We ran DD-PBE0 on HSE06 geometries on Hg on Al's site in wurtzite AlN (space group P63mc) (charge 0, spin 1/2, about C3v symmetry, nucleus: Al with 4 N at 1.89 to 1.92 Å, 7.17 Å from the atom with the most spin) (remark: the isotropic part lacks core polarization) and found that its isotropic component of the aluminum-27 hyperfine interaction is 4.20 MHz and its ²⁷Al dipolar hyperfine coupling b (A∥ = a_iso + 2b) is 0.94 MHz. We ran DD-PBE0 on HSE06 geometries on a complex of an aluminum monovacancy and a nitrogen-on-oxygen substitution in theta-Al₂O₃ (space group #12) (charge -3, spin 1/2, on the Al site with 4 O at a mean 1.77 Å and the O site with 3 Al at a mean 1.83 Å, about Cs symmetry, nucleus: Al with 6 O at 1.84 to 1.97 Å, part of the defect, 3.87 Å from the atom with the most spin) (remark: the isotropic part lacks core polarization) and found that its isotropic component of the aluminum-27 hyperfine interaction is -0.09 MHz and its ²⁷Al dipolar hyperfine coupling b (A∥ = a_iso + 2b) is 0.39 MHz.